Simulation summary

We ran HSE06 hybrid DFT on a nearest-neighbor Ca$_{\mathrm{Al}}$–Cu$_{\mathrm{i}}$ pair in α-Al$_{2}$O$_{3}$ (R$\bar{3}$c) (charge +2, spin 1, about C1 symmetry, nucleus: Ca with 6 O at 2.05 to 2.33 Å, part of the defect, 3.88 Å from the atom with the most spin) (remark: the isotropic part lacks core polarization) and found that its principal ⁴³Ca hyperfine coupling smallest in magnitude is -0.02 MHz, its Ca-43 hyperfine principal value with the intermediate modulus is -0.05 MHz and its principal ⁴³Ca hyperfine coupling largest in magnitude is -0.99 MHz.